a single B adatom on Cu(111) was studied in r²SCAN+rVV10 (remark: not checked against measurements), where its E_ads (vs. isolated atom, negative = bound) equals -4.257 eV.
Within RPBE, a single adsorbed cobalt atom on (110)-oriented tantalum strained 3% in biaxial tension (remark: the same calculation in r2SCAN+rVV10 missed its lab check on metal adatoms; functionals disagree on its spin) is found to have an E_ads (vs. isolated atom, negative = bound) of -4.344 eV.
Within RPBE, an isolated Mo adatom on a pseudomorphic Ir monolayer on Ru(0001) (remark: the same calculation in r2SCAN+rVV10 missed its lab check on metal adatoms; the added element's arrangement is assumed) is found to have an E_ads (vs. isolated atom, negative = bound) of -4.583 eV.
H_1 on Mo(110) was studied in RPBE (remark: not checked against measurements), where its E_ads (vs. isolated atom, negative = bound) equals -2.871 eV.